Within r2SCAN on HSE06 geometries, Si on C's site next to vanadium (V, which isn't a vacancy) on Si's site in 4H-SiC [P63mc] (4H polytype, charge +2, spin 1/2, on the hexagonal site of C and the hexagonal site of Si, about Cs symmetry, nucleus: Si with 3 C at 1.77 to 1.92 Å and 1 V at 2.17 Å, 2.17 Å from the atom with the most spin, mean of 3 alike) is found to have a spin-up minus spin-down electron count in the atom's Voronoi cell of -0.001 electrons.

Within DD-PBE0 on HSE06 geometries, Al on Hf's site next to Y on Hf's site in HfO2 [Pca21] (charge -1, spin 1/2, about C1 symmetry, nucleus: Hf with 7 O at 2.06 to 2.22 Å, 3.58 Å from the atom with the most spin) (remark: this charge is never the stable one; the electron may be partly the host's own) is found to have a spin-up minus spin-down electron count in the atom's Voronoi cell of -0.001 electrons.

Within r2SCAN on HSE06 geometries, a defect pair of Sc replacing Zr and the O vacancy in monoclinic zirconia (charge +2, spin 1/2, on the O site with 3 Zr at a mean 2.09 Å, about C1 symmetry, nucleus: Zr with 6 O at 2.03 to 2.26 Å, 3.61 Å from the atom with the most spin) is found to have a spin-up minus spin-down electron count in the atom's Voronoi cell of -0.001 electrons.

A defect pair of a substitutional Bi atom and a substitutional S atom in silicon (Si) (charge 0, spin 1/2, about Cs symmetry, nucleus: Si with 4 Si at 2.34 to 2.36 Å, 5.82 Å from the atom with the most spin, mean of 2 alike) was studied in r2SCAN on HSE06 geometries (remark: probably depends on the cell's size), where its spin-up minus spin-down electron count in the atom's Voronoi cell equals 0.006 electrons.

Within r2SCAN on HSE06 geometries, a defect pair of Sc replacing Hf and the O vacancy in ordered Hf0.5Zr0.5O2 [Pc, No. 7] (polar orthorhombic phase, Hf and Zr in alternate (001) planes, charge 0, spin 1/2, on the O site with 2 Hf and 1 Zr at a mean 2.11 Å, about C1 symmetry, nucleus: O with 2 Hf at 2.09 to 2.34 Å and 2 Zr at 2.18 to 2.22 Å, 2.22 Å from the atom with the most spin) is found to have a spin-up minus spin-down electron count in the atom's Voronoi cell of 0.065 electrons.

Co in an interstitial position in zinc-blende Si0.5Ge0.5 (an ordered alloy, charge +1, spin 1, about Td symmetry, nucleus: Ge with 4 Si at 2.40 to 2.44 Å and 1 Co at 2.81 Å, 2.81 Å from the atom with the most spin, mean of 6 alike) was studied in r2SCAN on HSE06 geometries, where its spin-up minus spin-down electron count in the atom's Voronoi cell equals -0.005 electrons.